Compound  System  Theory  Ground-state partial charge on silicon from Bader analysis [e]  Defect-induced change in the Bader charge on silicon [e]
4H-SiC  Pt in an interstitial position, 4H polytype, charge 0, atom: Si with 3 C at 1.79 to 2.05 Å and 1 Pt at 2.13 Å, 2.1 Å from the defect  r²SCAN  2.54  -0.20